Computed values

MGGAC predicts that an AuAsTe4(0 1 0) slab in C2/m (8.4 Å thick film) has a density of states within about 0.2 eV of the Fermi energy of 0.431 states/eV per atom.
HSE06 hybrid DFT predicts that Nb2CN in P3m1 has a density of states within about 0.2 eV of the Fermi energy of 0.303 states/eV per atom.
DFT (PBEsol) predicts that a GaFe6(10-11) slab in R-3m (10.2 Å thick film) has a density of states within about 0.2 eV of the Fermi energy of 1.002 states/eV per atom, a spin polarisation of the electronic states near the Fermi level of -17.97 % and a largest on-site spin moment of 2.692 μB.
vdW-DF2 predicts that a CuAsSe(1 0 0) slab in Pnma (5.8 Å thick film) has a density of states within about 0.2 eV of the Fermi energy of 0.094 states/eV per atom.
HSE06 hybrid DFT predicts that a Ru5VTa2(1 0 0) slab in Pbam (10.7 Å thick film) has a density of states within about 0.2 eV of the Fermi energy of 0.430 states/eV per atom.
HSE06 hybrid DFT gives the (100) surface of MgNiIn in Pnma (12.8 Å film) a density of states within about 0.2 eV of the Fermi energy of 0.464 states/eV per atom.
optB88-vdW predicts that a 2D sheet of La2SeSTe4 in Amm2 (layer number N = 1) has a density of states within about 0.2 eV of the Fermi energy of 0.177 states/eV per atom.
AM05 predicts that the (110) surface of LaZrPd2 in P4/mmm (4.7 Å film) has a density of states within about 0.2 eV of the Fermi energy of 1.218 states/eV per atom.
HSEsol predicts that a PtV11(0 0 1) slab in Immm (12.4 Å thick film) has a density of states within about 0.2 eV of the Fermi energy of 0.809 states/eV per atom.
DFT (PBEsol) predicts that PtRh2Ru in I4/mmm has a density of states within about 0.2 eV of the Fermi energy of 1.108 states/eV per atom, a mean Fermi speed of 4.720 10⁵ m/s, a Hill shear modulus of 182.4 GPa, an E_VRH of 457.2 GPa, a C11 of 490.5 GPa and a C12 of 222.2 GPa.
HSE06 hybrid DFT gives a slab model of the (10-10) surface of CoTiGe (thickness ≈ 10 Å, indices referred to the ordered cell, Ni substituted for the outermost Co) a density of states within about 0.2 eV of the Fermi energy of 0.619 states/eV per atom.
optB88-vdW predicts that the (010) surface of YSc2PtGa3Ge2 in Amm2 (17.8 Å film) has a density of states within about 0.2 eV of the Fermi energy of 0.369 states/eV per atom.
optB88-vdW predicts that a Pd2Ti(0 0 1) slab in I4/mmm (8.6 Å thick film) has a density of states within about 0.2 eV of the Fermi energy of 0.927 states/eV per atom.
r2SCAN meta-GGA gives LaYPt2 in Amm2 a density of states within about 0.2 eV of the Fermi energy of 0.651 states/eV per atom and a mean Fermi speed of 4.903 10⁵ m/s.
MS1 gives Ti3HfC2N2 in P4mm a density of states within about 0.2 eV of the Fermi energy of 0.259 states/eV per atom.
DFT-LDA predicts that a slab model of the (001) surface of Ni5Pt6Mo (film thickness ca. 11 Å, Miller indices {110} referred to the underlying tetragonal lattice) has a density of states within about 0.2 eV of the Fermi energy of 1.310 states/eV per atom, a spin polarisation of the electronic states near the Fermi level of -27.60 % and a largest on-site spin moment of 0.444 μB.
r²SCAN+rVV10 gives a Ga3CoTi2(10-10) slab in P63/mmc (4.3 Å thick film) a density of states within about 0.2 eV of the Fermi energy of 0.795 states/eV per atom, a spin polarisation of the electronic states near the Fermi level of -5.66 % and a largest on-site spin moment of 1.121 μB.
r2SCAN meta-GGA gives a Ni2Zr2Sb(1 0 1) slab in P4/mbm (9.6 Å thick film) a density of states within about 0.2 eV of the Fermi energy of 0.645 states/eV per atom.
HSE06 hybrid DFT predicts that the (100) surface of FeIr2Pt in I-4m2 (3.8 Å film) has a density of states within about 0.2 eV of the Fermi energy of 0.401 states/eV per atom, a spin polarisation of the electronic states near the Fermi level of 1.19 % and a largest on-site spin moment of 3.621 μB.
r2SCAN meta-GGA gives an In2Te(0001) slab in P-3m1 (22.1 Å thick film) a density of states within about 0.2 eV of the Fermi energy of 0.297 states/eV per atom.
rev-vdW-DF2 gives an Al3NiY(0 1 0) slab in Pnma (8.0 Å thick film) a density of states within about 0.2 eV of the Fermi energy of 0.590 states/eV per atom.
DFT (PBEsol) gives a (10-10) film of Ba2YS3 (about 14 Å thick (on the ordered crystal's own axes), with Pb for the outermost Ba) a density of states within about 0.2 eV of the Fermi energy of 0.409 states/eV per atom.
DFT-LDA gives a 2D sheet of SnNi5Se2 in I4/mmm (layer number N = 1) a density of states within about 0.2 eV of the Fermi energy of 0.575 states/eV per atom.
r2SCAN meta-GGA gives a GaGeSb(11-20) slab in R-3m (8.4 Å thick film) a density of states within about 0.2 eV of the Fermi energy of 0.208 states/eV per atom.
PBEsol+SOC gives a ZrMnS3(1 0 0) slab in P21/m (13.9 Å thick film) a density of states within about 0.2 eV of the Fermi energy of 0.362 states/eV per atom, a largest on-site spin moment of 4.177 μB and a max. abs. orbital moment on a single atom of 0.007 μB.
MS-PBEl gives ZrHfS2Te2 in C2/m a density of states within about 0.2 eV of the Fermi energy of 0.124 states/eV per atom.
r2SCAN meta-GGA predicts that a (10-10) film of CoNiGe (about 11 Å thick (on the ordered crystal's own axes)) has a density of states within about 0.2 eV of the Fermi energy of 0.571 states/eV per atom, a spin polarisation of the electronic states near the Fermi level of -38.28 % and a largest on-site spin moment of 1.688 μB.
DFT-LDA predicts that a V2TiSi6(0 0 1) slab in C222 (12.8 Å thick film) has a density of states within about 0.2 eV of the Fermi energy of 0.640 states/eV per atom.
HSE06 hybrid DFT predicts that a slab model of the (100) surface of ZrPdSb2 (thickness ≈ 8 Å, indices referred to the ordered cell, Sn substituted for the outermost Sb) has a density of states within about 0.2 eV of the Fermi energy of 0.536 states/eV per atom.
r²SCAN+SOC predicts that the (110) surface of RuPt8 in I4/mmm (11.7 Å film) has a density of states within about 0.2 eV of the Fermi energy of 1.535 states/eV per atom.
HSE06 hybrid DFT gives a Co2RhFe3(1 1 0) slab in P4/mmm (6.0 Å thick film) a density of states within about 0.2 eV of the Fermi energy of 0.355 states/eV per atom, a spin polarisation of the electronic states near the Fermi level of -55.65 % and a largest on-site spin moment of 3.506 μB.
DFT-LDA predicts that an Al3Co(1 0 0) slab in P42/mnm (15.5 Å thick film) has a density of states within about 0.2 eV of the Fermi energy of 0.445 states/eV per atom.